Computed values

| crystal | system | theory | remark | result |
|---|---|---|---|---|
| non-polar orthorhombic (Pbcn) HfO2 with Y on 3.12% of the cation sites, Sc on 3.12% of the cation sites and compensating vacancies on 1.56% of the O sites | stress-free, one quasi-random Hf30YScO63 cell | HSE06 on r2SCAN+rVV10 geometries | not checked against measurements | calculated VBM–CBM gap (counting any defect levels) 5.5 eV |
| NbOI₂ monolayer (NbOI₂ structure type) | at -2% strain along the metal-oxygen chain axis with the other axis held, relaxed from a polar start | HSE06 on r2SCAN+rVV10 geometries | not checked against measurements; it has no polar well | calculated VBM–CBM gap 1.5 eV |
| antipolar orthorhombic (Pbca) HfO2 with Lu on 18.8% of the cation sites and compensating vacancies on 4.69% of the O sites | stress-free, one quasi-random Hf26Lu6O61 cell | r²SCAN | not checked against measurements | calculated VBM–CBM gap (counting any defect levels) 4.6 eV |
| monoclinic (P21/c) HfO2 with La on 12.5% of the cation sites and compensating vacancies on 3.12% of the O sites | clamped to the polar phase's (001) plane at -2% biaxial strain, in its own lowest orientation, one quasi-random Hf28La4O62 cell | r2SCAN+rVV10 | not checked against measurements | calculated VBM–CBM gap (counting any defect levels) 4.3 eV |
| Er-doped wurtzite AlN with Er on 8.33% of cation sites | fully relaxed Al₄₄Er₄N₄₈ supercell, one special quasi-random structure | r2SCAN+rVV10 | the same calculation in HSE06 missed its lab check; 4f levels left out | calculated VBM–CBM gap (counting any defect levels) 4.3 eV |
| ZrO₂ in the tetragonal P42/nmc structure with Y replacing 12.5% of the cations, charge-balanced by vacancies on 3.12% of the O sites | epitaxial constraint: polar phase (001), biaxial strain +2%, orientation of lowest energy for this phase, 1 SQS, Zr₂₈Y₄O₆₂ | HSE06 on r2SCAN+rVV10 geometries | not checked against measurements; the tetragonal cell is distorted, and is tetragonal only on average | calculated VBM–CBM gap (counting any defect levels) 5.4 eV |
| anatase TiO₂ supercell of 8 formula units with 1 Ti replaced by Ga and 1 Li added interstitially | space group P222, fully optimized lattice, most stable atomic arrangement found | GGA-PBEsol | not checked against measurements | calculated VBM–CBM gap 2.0 eV |
| perovskite SrTiO3 | (001) film at -0.5% biaxial strain, space group I4cm | r2SCAN+rVV10 | not checked against measurements | calculated VBM–CBM gap 2.4 eV |
| polar orthorhombic (Pca21) ZrO2 with Ba on 3.12% of the cation sites and compensating vacancies on 1.56% of the O sites | clamped to the polar phase's (111) plane at -2% biaxial strain, in its own lowest orientation, one quasi-random Zr31BaO63 cell | LDA | not checked against measurements | calculated VBM–CBM gap (counting any defect levels) 3.7 eV |
| the 180° domain wall on (100) in polar orthorhombic (Pca21) ZrO2 | with the tetragonal pattern reversed and the polar layers in register, at -3% biaxial strain across the polar axis | HSE06 on r2SCAN+rVV10 geometries | not checked against measurements | calculated VBM–CBM gap (of a single domain, on the supercell's k-mesh) 5.4 eV; calculated VBM–CBM gap (with the walls, on the supercell's k-mesh) 5.3 eV; valence-band offset relative to a single domain 0.06 eV; conduction band edge relative to a single domain's -0.07 eV |
| Gd-doped wurtzite AlN with Gd on 8.33% of cation sites | (0001) film under +2% biaxial strain, one quasirandom Al₄₄Gd₄N₄₈ supercell, lowest of the unconstrained polarization-reversal paths found, 48 f.u. reversed | HSE06 on r2SCAN+rVV10 geometries | 4f levels left out | calculated VBM–CBM gap (at the transition state) 4.3 eV |
| perovskite BaTiO3 | (110) film at -2% biaxial strain, space group Amm2 | DD-PBE0 on r2SCAN+rVV10 geometries | not checked against measurements | calculated VBM–CBM gap 3.5 eV |
| parallel heterobilayer of ZrSe₂ on GaSe with AbbA CaB stacking | bottom-up stacking notation, uppercase anions, strained into a commensurate 1×1 cell | rev-vdW-DF2 with spin-orbit coupling | not checked against measurements | calculated VBM–CBM gap 0.3 eV |
| tetragonal (P42/nmc) Hf0.5Zr0.5O2 with Y on 6.25% of the cation sites and compensating vacancies on 1.56% of the O sites | clamped to the polar phase's (001) plane at -3% biaxial strain, in its own lowest orientation, one quasi-random Hf15Zr15Y2O63 cell | r2SCAN+rVV10 | not checked against measurements | calculated VBM–CBM gap (counting any defect levels) 4.5 eV |
| rutile TiO₂ codoped with 1 Ca_Ti and 2 F_O per 16 f.u. | space group P1, fully optimized lattice, most stable atomic arrangement found | DD-PBE0 on r2SCAN+rVV10 geometries | not checked against measurements; the rutile cell can't hold a distortion that may lower it | calculated VBM–CBM gap 3.2 eV |
| the 180° domain wall on (11-20) in wurtzite CdSe | the armchair inversion boundary, at +3% biaxial strain across the polar axis | HSE06 on r2SCAN+rVV10 geometries | not checked against measurements; small changes of the gap are unreliable | calculated VBM–CBM gap (of a single domain, on the supercell's k-mesh) 1.4 eV; calculated VBM–CBM gap (with the walls, on the supercell's k-mesh) 1.4 eV; valence-band offset relative to a single domain 0.02 eV; conduction band edge relative to a single domain's 0.02 eV |